First-principles data

Q: What does DFT-r2SCAN give for V_O with added S near the a-HfO₂/a-In₃GaZn₂O₈ interface (within non-crystalline In₃GaZn₂O₈, 0.5 Å from interface no. 1) (remark: one site in one model; shallow levels aren't counted)?
A: The stable charge state at the VBM of amorphous In₃GaZn₂O₈ is 2 e and the stable charge state at the CBM of amorphous In₃GaZn₂O₈ is 0.00 e.